Calculated properties

[rev-vdW-DF2] reaction Pt(CH3)3(Cp)* + H* → Pt(CH3)2(Cp)* + CH4* on Si-terminated PtSi(011) (axes b < a < c) (remark: this method missed its lab check): activation barrier from the separately adsorbed reactants = 1.00 eV
[optB88-vdW on rev-vdW-DF2 geometries] clean Cu2O(111) surface, ordered monolayer of the carboxylic acid C19H38O2 (R-COOH → RCOO* + H*, R = octadecyl, H* on a surface anion) (remark: not checked against measurements; a non-stoichiometric surface may be more stable; a small difference, which magnifies errors; at one density or more, not every molecule is bonded to the surface; at one density or more, protons moved, so the layer isn't quite the equation's product; at one density or more, includes a rearrangement of the surface): reaction energy per added molecule (on going from 3.23 to 4.84 per nm², negative if favourable) = -3.4 eV
[rev-vdW-DF2] Ru(10-11) with adsorbed CHCHCCH2O: net Bader charge on the adsorbate = -1.07 e, work function change on adsorption (one adsorbate per 0.93 nm²) = -0.60 eV, highest harmonic wavenumber of the adsorbate = 2974 cm-1
[DFT (r2SCAN)] a-Ga2O3, Ga atom (with a share of the trapped electrons; neighbours O at 1.90, 1.94, 2.07 and 2.34 Å; nearest metal Ga at 2.46 Å; 1.66 Å from the defect) at an O vacancy (charge 0; the missing O was bonded to 3 Ga; nearest metals Ga at 1.1 Å, Ga at 1.7 Å, Ga at 2.6 Å, Ga at 3.1 Å and Ga at 3.5 Å) (remark: such values missed their lab check; a learned potential made the glass): quadrupole coupling C_Q of ⁷¹Ga = -25.7 MHz, field-gradient asymmetry η = 0.55
[PBE0-D3(BJ)//ωB97X-D3(BJ)] the gas-phase dissociative ionization e⁻ + GeHMeCl2 → GeMeCl2⁺ + H + 2 e⁻ (remark: not checked against measurements): thermochemical threshold energy at 0 K = 10.94 eV
[harmonic transition-state theory on rev-vdW-DF2] SiI3* → SiI2* + I* step on the Ni-terminated δ-Ni2Si(100) slab (axes b < a < c) (remark: this method missed its lab check on barriers; a bond is so stretched that an adsorbate may be little more than its pieces; no saddle was found on the path): log10 of the backward rate constant in s⁻¹ (300 °C, per site at unit coverages) = 5.0
[ωB97M-V//ωB97X-D3(BJ)] unimolecular decomposition of the isolated TaCl5(OH2) cation to TaCl5 + H2O⁺ (remark: not checked against measurements): dissociation energy at 0 K = 3.41 eV
[PBEsol on HSE06 geometries] monoclinic ZrO2 (space group P21/c), F on O's site next to a vacancy of O, charge 0, spin 1/2, on the O site with 4 Zr at a mean 2.21 Å and the O site with 3 Zr at a mean 2.09 Å, about C1 symmetry, nucleus: Zr with 5 O at 2.11 to 2.23 Å and 1 F at 2.23 Å, with the most spin (remark: not checked against measurements): quadrupole coupling eQVzz/h of ⁹¹Zr = -41.9 MHz
[DFT (PBEsol)] a-SiO2 with 4.1 surface OH sites per nm², band of the antisymmetric C-H stretch of CH3 bonded to C (4 modes per cell) at the reacting site after the step O-H* + O-Hf(NEtMe)3* → (O)2Hf(NEtMe)2* + HNEtMe (earlier: Hf(NEtMe)4 binds at O-H and loses NEtMe as HNEtMe), 1.5 nm² supercell (remark: one small patch, and a learned potential made the glass; the product may have lower forms): mean length of the stretching bonds = 1.103 Å
[r²SCAN with a full core hole] a-InGaZnO4, O atom (neighbours Ga at 1.82 Å (which has 4 O), In at 2.10 Å (4 O), In at 2.11 Å (6 O)), pristine, quenched model 7, 1 eV broadening, energies calibrated against the measured ZnO peak (remark: such values missed their lab check; a learned potential made the glass): onset of the O K-edge absorption (where the cross-section reaches 0.25 Mb) = 532.06 eV, centroid of the O K-edge absorption (over 528 to 548 eV) = 538.36 eV, peak energy of the O K-edge absorption (1st of 3 peaks) = 533.7 eV, peak energy of the O K-edge absorption (2nd of 3 peaks) = 536.4 eV, peak energy of the O K-edge absorption (3rd of 3 peaks) = 545.7 eV
[RPBE] clean TiN(100) surface with an adsorbed Cu_3 cluster, most stable structure located, not reacted with the substrate (remark: the same calculation in r2SCAN+rVV10 missed its lab check): binding energy per atom against isolated adatoms (positive if bound) = 0.51 eV, energy to detach one atom as an isolated adatom = 0.80 eV, energy per atom relative to the bulk metal = 1.23 eV, binding energy per atom against free atoms (positive if bound) = 1.81 eV
[r²SCAN+rVV10] Pca2₁ ZrO2 with 12.5% Ce on the cation sites, zero stress, one Zr28Ce4O64 special quasirandom structure (SQS): lattice constant a = 5.307 Å, lattice constant b = 5.112 Å, lattice constant c = 5.141 Å